Calculated properties

Task: estimate the LDA result for InLiBr4 in Cmmm.
Answer: CBM effective mass 0.27 m0

Q: What does GGA-PBE give for SrPbTi2O6 in P4/mmm (+0.75% biaxial strain in the (001) plane) (remark: doubtful: the result may have an error that comes from the set-up or the analysis)?
A: The CBM effective mass is 0.66 m0.

Task: estimate the GLLB-SC result for AgLiP2S6 in C2 ((010) in-plane biaxial strain of -1.5%).
Answer: CBM effective mass 2.12 m0

Q: What does MS2 give for MoWSe2Te2 in P3m1?
A: The CBM effective mass is 0.54 m0.

Task: estimate the mBJ result for Cu5Li3O4 in C2.
Answer: CBM effective mass 1.78 m0

Task: estimate the r²SCAN result for LuYSi2O7 in C2.
Answer: CBM effective mass 0.52 m0

Task: estimate the PBE+D4 result for BiNaO2 in C2/c.
Answer: CBM effective mass 0.36 m0

Task: estimate the LAK result for SnCd2MgO4 in Amm2 (uniaxial strain ε = -2% along [010]).
Answer: CBM effective mass 0.36 m0

Task: estimate the GGA-PBEsol result for Ba2SnTiO6 in Amm2.
Answer: CBM effective mass 0.42 m0

Q: What does GGA-PBE give for PbSi2C3 in Imm2 (+2.4% strain along the [010] axis, no transverse cell relaxation)?
A: The CBM effective mass is 0.29 m0.

Q: What does GGA-PBEsol give for NbGaO4 in P21/c (remark: doubtful)?
A: The CBM effective mass is 1.22 m0.

Q: What does GGA-PBE give for SiGe in Cm (remark: doubtful)?
A: The CBM effective mass is 0.25 m0.

Task: estimate the r²SCAN result for ordered Sn0.25Ge0.75O2 in P2 (+2% strain along the [001] axis, no transverse cell relaxation).
Answer: CBM effective mass 0.21 m0

Q: What does GGA-PBE give for VGaO4 in I-4m2 (remark: doubtful)?
A: The CBM effective mass is 0.44 m0.

Task: estimate the GGA-PBEsol result for rutile TiO2 in P42/mnm ((001) in-plane biaxial strain of +0.75%) (remark: doubtful).
Answer: CBM effective mass 0.82 m0
When unstrained TiO2 (anatase, I41/amd) is measured, the electron mass is 1 m_e (single crystal).

Task: estimate the GGA-PBEsol result for a nanosheet of PbCl2 (lattice parameters set to PbBr2 values).
Answer: CBM effective mass 0.44 m0